r²SCAN + SOC gives ordered AlSb$_{0.5}$P$_{0.5}$ in I-42d, #122 a S$_{undoped}$(900 K) of -277 μV K⁻¹.
r²SCAN + SOC gives Pd$_5$InAs in P4/mmm, #123 (remark: The undoped crystal's own electrons and holes change the coefficient by 10 μV/K or more up to 10²⁰ per cm³ at 300 K, up to 10²¹ at 600 K and up to 10²¹ at 900 K, and the second set's often at heavier doping and lower temperature too. Those values, of which some even have their sign reversed, hang on the overlap, and on giving electrons and holes the same relaxation time. r2SCAN can close a real gap) a S$_{undoped}$(300 K) of -2 μV K⁻¹, a S$_{undoped}$(600 K) of -1 μV K⁻¹ and a S$_{undoped}$(900 K) of 0 μV K⁻¹.